First-principles data

[r2SCAN+rVV10] individual Mn atom on an uncovered NiAl(110) substrate: shortest interatomic distance to Ni at the equilibrium adsorption site (lowest in energy) = 2.40 Å, adsorption height at the most stable site, measured from the clean surface's topmost atom = 1.78 Å, q_Bader at the most stable adsorption site = 0.44 e, unsigned Hirshfeld spin moment of the adatom in its ground-state adsorption site = 4.61 μB
[RPBE] adsorbed Ag monomer on compressively strained Ni(111) (1.5%, biaxial): shortest interatomic distance to Ni at the equilibrium adsorption site (lowest in energy) = 2.63 Å, adsorption height at the most stable site, measured from the clean surface's topmost atom = 2.19 Å, q_Bader at the most stable adsorption site = 0.07 e, unsigned Hirshfeld spin moment of the adatom in its ground-state adsorption site = 0.00 μB, hcp-site energy referenced to the fcc site = 0.009 eV